First-principles data

Q: What does HSE06 on r2SCAN geometries give for an O atom (bonded to 2 In and 2 Zn; 3.08 Å from the defect) at an O vacancy holding two H (charge 0; as two H on metals; the missing O was bonded to 1 In and 2 Zn; nearest metals Zn at 2.0 Å, In at 2.1 Å, Zn at 2.3 Å, In at 3.4 Å and In at 3.4 Å) in amorphous InZnO_x (In/Zn = 2/1) (remark: such values missed their lab check; a learned potential made the glass)?
A: The quadrupole coupling C_Q of ¹⁷O is 3.07 MHz.

Q: What does r2SCAN+rVV10 on rev-vdW-DF2 geometries give for an ordered monolayer of the phosphonic acid C6H2F5O3P (R-PO(OH)2 → RPO3H* + H*, R = pentafluorophenyl, H* on a surface anion) on bare monoclinic HfO2(-111) (3.44 molecules per nm², 3 per cell) (remark: this kind of calculation missed its lab check; such changes were mostly too negative)?
A: The change in work function on coating (the step in the vacuum level, with no band bending) is -0.01 eV.

Task: estimate the DFT-r2SCAN result for an O atom (bonded to 1 In and 3 Ga; to 3 Ga without the defect; 3.44 Å from the defect) at an O vacancy (charge +2; the missing O was bonded to 2 In and 2 Zn; nearest metals In at 1.8 Å, Zn at 2.0 Å, Zn at 2.3 Å, In at 3.0 Å and Ga at 3.3 Å) in amorphous In-Ga-Zn-O (In:Ga:Zn = 2:3:1) (remark: not checked against measurements; a learned potential made the glass; without the cell's charged background, about 0.2 eV higher per unit of positive charge; with the core hole its sign may differ).
Answer: initial-state O 1s binding-energy shift (relative to its element's mean in the defect-free film) 0.27 eV and initial-state O 1s binding-energy shift (relative to the same atom without the defect) 0.47 eV

Task: estimate the r2SCAN molecular dynamics result for one impact of a neutral 25 eV Ar atom on H-covered Si(110) with one H adsorbed on each first-layer Si atom (vertical incidence, aimed 0.1 Å from the highest Si, line passing 0.91 Å from an H at z = +1.2 Å and 0.10 Å from an Si at z = 0 (z up from the top), slab 0 K, at the projectile's peak force) (remark: one trajectory, not a mean).
Answer: force on the projectile 32.9 eV/Å, distance from the projectile to the nearest Si atom 1.56 Å, depth of the projectile (below the host's highest atom, negative above it) -1.31 Å and kinetic energy of the projectile 7.79 eV

Q: What does rev-vdW-DF2 give for a supported Sn_4 cluster on NH₂- and NH-covered β-Si₃N₄(101̄0) (4.5 and 4.5 per nm², respectively) (non-reacted adsorption configuration) (remark: the same calculation in r2SCAN+rVV10 missed its lab check; may include a change of the surface itself; the flat form isn't level)?
A: The energy of the heaped or upright form less the flat-lying form is -0.16 eV.

Task: estimate the r2SCAN on HSE06 geometries result for Be on Ga's site next to interstitial F in wurtzite GaN [P63mc] (charge -1, spin 1/2, about Cs symmetry, nucleus: Ga with 4 N at 1.96 to 1.97 Å, 2.46 Å from the atom with the most spin) (remark: the isotropic part lacks core polarization; in a test radical the isotropic part was over 25% off the all-electron value).
Answer: isotropic ⁶⁹Ga hyperfine coupling a -83.4 MHz and axial ⁶⁹Ga hyperfine coupling b (A∥ = a + 2b) 2.72 MHz

Task: estimate the transition-state theory on r2SCAN+rVV10 result for one NH3 molecule in amorphous GeS2 (remark: not checked against measurements; a learned potential made the glass; may hold only below about 10^-7 Pa; uncertain by an order of magnitude or more; a real film may be far more permeable; in some cells one of the path's saddles is unconfirmed, so the barrier may be too low, or a lower path may be missing, or the barrier is only a lower bound for its path, or the top is approximate, as no saddle converged).
Answer: log10 of the permeability in mol/(m s Pa) (dilute gas, 25 °C, median over 5 cells) -15.7

Task: estimate the DFT-r2SCAN result for a missing titanium atom (v_Ti) in anatase (titanium(IV) oxide) (net magnetization 1 μB (q = -1), 0 μB (q = -2), metastable geometry for q = -1) (remark: one charge is never the lowest (negative U); such barriers missed their lab check, and real ones can be far lower).
Answer: classical capture barrier from the configuration-coordinate curves (electron capture at charge -1) 0.02 eV

Task: estimate the harmonic transition-state theory on RPBE//rev-vdW-DF2 result for the reaction Rh(CH2CHCH2)(CO)2* → Rh(CH2CCH2)(CO)2* + H* on Si-terminated MnP-type RhSi(011) (axes b < a < c) precovered with 12.6 H per nm² (in-plane cell area 1.58 nm²) (remark: the layer rearranges into a higher form than its reference, and a lower one may exist; the barrier may be too low, as DFT didn't follow the whole path; may be too fast, as any rise to the separated fragments isn't counted; the reactant is unbound in this method, so this means little).
Answer: log10 of the forward rate constant in s⁻¹ (200 °C) -4.3, log10 of the forward rate constant in s⁻¹ (300 °C) -1.2 and log10 of the forward rate constant in s⁻¹ (400 °C) 1.1

Task: estimate the PBEsol + Landauer transport result for W substituting for Si at the Σ9 (221)[1-10] symmetric tilt grain boundary in fluorite CoSi2 (0.79 solute atoms per nm²) (remark: the same calculation in r2SCAN missed its lab check on pure metals' clean boundaries; may not be converged).
Answer: specific resistance added to the clean boundary's 0.58 fΩ m², specific resistance 2.47 fΩ m², mean electron reflection probability 66.9 % and Landauer conductance per area 0.2708 ×10¹⁵ S/m²

Task: estimate the HSE06 ΔSCF on r2SCAN+rVV10 geometries result for a Hf atom (bonded to 3 N and 2 C, and to 2 O of the surface) of intact adsorbed HfCp(NMe2)3 on (1̄11)-oriented monoclinic ZrO₂ after surface hydroxylation (4.5 × 10¹⁴ OH/cm² in bridging sites) (θ = 0.75 nm⁻²) (remark: its lab check passed, but had no case like this; partly dissociated, with a bond stretched by over 18%; its calibration, in a metal, may not carry over; at best metastable, as a reacted form is lower; a bond of the surface opens; less sure for a transition metal in a compound).
Answer: core-level Hf 4f7/2 binding energy (from the vacuum level of the adsorbate-free surface, calibrated to one measured line) 20.67 eV

Q: What does RPBE give for F at the bcc W Σ5 (210)[001] symmetric tilt GB (A = 0.90 nm² per solute) (remark: only its sign in r2SCAN was checked against measurements)?
A: The Rice-Wang change in the work of separation per solute atom (negative if embrittling) (solute at its most stable site on either fracture surface) is -4.05 eV.

Q: What does DFT-r2SCAN give for a free-standing 1.17 nm thick (010) film of NiSi (nickel monosilicide) [Pnma] (thickness: 7 atomic layers, top-side adsorbate: ordered Cl at 3.5 atoms/nm², temperature: 300 K, transport direction: [100], partitioning: atomic-sphere projection)?
A: The share of the ballistic conductance (on the adsorbed Cl) is 0.7 %, the share of the ballistic conductance (layer 1 from the top, Ni/Si) is 16.0 %, the share of the ballistic conductance (layer 2 from the top, Ni/Si) is 12.7 %, the share of the ballistic conductance (layer 3 from the top, Ni/Si) is 12.5 %, the share of the ballistic conductance (layer 4 from the top, Ni/Si) is 12.6 % and the share of the ballistic conductance (layer 5 from the top, Ni/Si) is 12.6 %.

Q: What does optB88-vdW//rev-vdW-DF2 give for the reaction H2O* → OH* + H* on Ru(0001) precovered with 1.9 chd per nm² (1.59 nm² cell, chd: 1,3-cyclohexadiene) (remark: the same calculation in rev-vdW-DF2 missed its lab check on clean surfaces' barriers; the clean surface's cell may differ in width)?
A: The energy of the transition state less that on the clean surface, both relative to the gas is -0.11 eV.

Q: What does LAK on r2SCAN geometries give for an In atom (bonded to 5 O; to 6 O without the defect; 3.43 Å from the defect) at interstitial H (charge -1; as H on metal; nearest metals Zn at 1.7 Å, In at 1.8 Å, Ga at 2.8 Å, Ga at 2.9 Å and Ga at 3.4 Å) in amorphous In-Ga-Zn-O (In:Ga:Zn = 1:4:1) (remark: such values missed their lab check, which had only other elements; a learned potential made the glass; usually not the lowest form at this charge)?
A: The quadrupole coupling C_Q of ¹¹⁵In is -344 MHz.

Q: What does RPBE on rev-vdW-DF2 geometries give for single Re atom on freestanding 1H-NbS₂ monolayer with one S vacancy in the top S layer (remark: not checked against measurements; a trap on the path costs more to leave; from below, a trap on the path costs more to leave)?
A: The barrier to pass through the sheet from where it lands (from above) is 1.49 eV and the barrier to pass through the sheet from where it lands (from below) is 1.01 eV.

Task: estimate the ωB97X-D3(BJ) result for the gas-phase ligand exchange via proton transfer RhCl(CO)₂ + CH₃C(O)OH → Rh(CH₃C(O)O)(CO)₂ + HCl.
Answer: reaction entropy at 298 K and 1 bar -45.7 J/(mol K) and zero-point contribution to the reaction enthalpy -10.4 kJ/mol

Task: estimate the transition-state theory with Eckart tunneling on ωB97M-V//ωB97X-D3(BJ) result for the gas-phase oxidative addition Co(CO)2(NO) + HBr → CoHBr(CO)2(NO) (remark: this method missed its lab check on rates; spin-contaminated; overstated, as the saddle lies below the reactants; may be far slower at low pressure).
Answer: log10 of the rate constant in cm³ molecule⁻¹ s⁻¹ (100 °C, high-pressure limit) -12.8, log10 of the rate constant in cm³ molecule⁻¹ s⁻¹ (200 °C, high-pressure limit) -12.9, log10 of the rate constant in cm³ molecule⁻¹ s⁻¹ (300 °C, high-pressure limit) -13.0 and log10 of the rate constant in cm³ molecule⁻¹ s⁻¹ (400 °C, high-pressure limit) -13.0

Q: What does RPBE//rev-vdW-DF2 give for the reaction Cu(acac)2* + H* → Cu(acac)* + Hacac* on Al/Cu-terminated θ-CuAl2(101) (Hacac: acetylacetone (enol), acac: acetylacetonate) (remark: this method puts whole depositions too far uphill)?
A: The reaction energy (each species adsorbed separately) is 0.54 eV.

Q: What does harmonic transition-state theory on optB88-vdW//rev-vdW-DF2 give for the reaction MoO2(acac)2* + O* → MoO2(acac)* + CH3C(O)2CHC(CH3)O* on Mo(321) precovered with 7.8 O per nm² (1.67 nm² cell, acac: acetylacetonate) (remark: the same calculation in rev-vdW-DF2 missed its lab check on clean surfaces' barriers; the layer rearranges into a higher form than its reference, and a lower one may exist; only an estimate, as no saddle converged; may be too fast, as any rise to the separated fragments isn't counted)?
A: The log10 of the forward rate constant in s⁻¹ (200 °C, per site at unit coverages) is -20.6, the log10 of the forward rate constant in s⁻¹ (300 °C, per site at unit coverages) is -15.2 and the log10 of the forward rate constant in s⁻¹ (400 °C, per site at unit coverages) is -11.4.

Q: What does rev-vdW-DF2 give for the reaction cyclo[CH(SiI2)CHCHCHCH]* → cyclo[CH(SiI)CHCHCHCH]* + I* on Si-terminated Mo5Si3(110) (remark: this method missed its lab check; only an estimate, as no saddle converged)?
A: The activation barrier from the adsorbed reactant is 0.22 eV.

Task: estimate the optB86b-vdW on r2SCAN geometries result for vacancy-mediated migration of hafnium in ZrN (zirconium(III) nitride) [Fm3̄m] (substituting for Zr, as a complex with a vacant Zr site) (remark: the same calculation in r2SCAN missed its lab check).
Answer: activation energy of diffusion at a fixed vacancy concentration 4.53 eV

Task: estimate the LAK on r2SCAN geometries result for a Zn atom (neighbours O at 1.97, 1.98 and 2.00 Å; H at 1.61 Å; nearest metal Zn at 2.82 Å; 1.61 Å from the defect) at an O vacancy holding one H (charge +1; as H on metal; the missing O was bonded to 1 In and 3 Zn; nearest metals Zn at 1.7 Å, Zn at 2.2 Å, In at 2.2 Å, Zn at 2.5 Å and Zn at 3.2 Å) in amorphous InZnO_x (In/Zn = 1/3) (remark: such values missed their lab check; a learned potential made the glass).
Answer: quadrupole coupling C_Q of ⁶⁷Zn 20.9 MHz and field-gradient asymmetry η 0.54

Q: What does DFT-r2SCAN give for an In atom (bonded to 5 O and 1 H; to 5 O without the defect; 2.10 Å from the defect) at two interstitial H from a split H2 (charge 0; as one H on metal and a hydroxyl; the metals nearest to either H are Zn at 1.7 Å, In at 2.1 Å, Zn at 2.5 Å, Zn at 2.5 Å and In at 2.7 Å) in a-InGaZnO₄ (cooling rate 270 K/ps) (remark: not checked against measurements; a learned potential made the glass; with the core hole its sign may differ)?
A: The initial-state In 1s binding-energy shift (relative to its element's mean in the defect-free film) is -0.32 eV and the initial-state In 1s binding-energy shift (relative to the same atom without the defect) is -0.09 eV.

Q: What does r2SCAN+rVV10 on rev-vdW-DF2 geometries give for an ordered monolayer of the thiol C8H18S (R-SH → RS* + ½ H2, R = octyl) on bare WC(0001), ending in W (areal density 3.9 nm⁻², 2-molecule supercell) (remark: this kind of calculation missed its lab check; such changes were mostly too negative)?
A: The change in work function on coating is -2.41 eV.

Task: estimate the PBEsol on rescaled r2SCAN geometries result for a free-standing 1.76 nm thick (100) film of TaN (tantalum(III) nitride) [Fm3̄m] (number of atomic layers N = 8) (remark: not checked against measurements).
Answer: excess energy over the bulk crystal (0 K) 0.066 eV/atom and excess energy per nominal surface area (0 K) 0.88 J/m²

Task: estimate the ωB97M-V/SMD//B3LYP-D4 result for OH⁻-induced splitting of SiF₃-OSiH₃ (SiO₂ model cluster) at its Si–O bond under aqueous conditions (2 extra explicit H2O, [etchant] = 1 M, associative pathway) (remark: this method missed its lab check).
Answer: Gibbs energy barrier at 25 °C (largest rise from the reactants or any minimum reached first) 72.1 kJ/mol and log10 of the Eyring rate per bond in s⁻¹ (25 °C, 1 mol/L of etchant) 0.2

Task: estimate the HSE06 on r2SCAN geometries result for an O atom (bonded to 3 In and 1 Zn; 3.68 Å from the defect) at interstitial H (charge +1; as a hydroxyl; nearest metals Ga at 2.4 Å, In at 2.6 Å, Ga at 2.6 Å, In at 2.9 Å and In at 2.9 Å) in amorphous In-Ga-Zn-O (In:Ga:Zn = 3:1:1) (remark: such values missed their lab check; a learned potential made the glass).
Answer: quadrupole coupling C_Q of ¹⁷O 4.02 MHz

Task: estimate the LAK on r2SCAN geometries result for an O atom (bonded to 2 Ga and 1 Zn; 3.73 Å from the defect) at interstitial H (charge -1; as a hydroxyl; nearest metals Ga at 2.3 Å, Ga at 2.6 Å, Ga at 2.7 Å, Zn at 3.0 Å and Ga at 3.2 Å) in amorphous GaZnO_x (Ga/Zn = 5/1) (remark: such values missed their lab check; a learned potential made the glass; metals trap two of the electrons; includes a lasting rearrangement of the glass).
Answer: quadrupole coupling C_Q of ¹⁷O 5.67 MHz

Task: estimate the DFT-HSE06 result for a Si dangling bond (Si_3≡Si•) with added O near the HfSiO₄/Si(001) interface (0.6 Å deep in Si, interface 2, bottom Si(001)/HfSiO₄ interface) (remark: one site in one model; the site was built around H, so may be tight; a lower structure may be missing; the defect moves or rebonds away from this site; not checked against measurements).
Answer: binding energy (positive if bound) relative to a free O atom (charge 0 before and after) 4.54 eV

Task: estimate the DFT (LDA) result for a MgO/ZnO superlattice (rock salt, (110) orientation) (3 and 1 cation planes in turn, stress-free, space group Pmmm) (remark: not checked against measurements).
Answer: calculated band gap 3.22 eV

Q: What does LC-ωPBE-D3(BJ)/SMD//B3LYP-D4 give for the aqueous cleavage of the Si-N bond of Si(NH2)F2-N(SiH3)2 (a cluster model of silicon nitride) by HO2⁻ (keeping its O-O bond) (3 further explicit waters, etchant at 1 mol/L, associative path) (remark: this method missed its lab check; the vibrations don't confirm a saddle)?
A: The Gibbs energy of the third transition state relative to the separated reactants (Si-O forms, 25 °C) is 7.3 kJ/mol.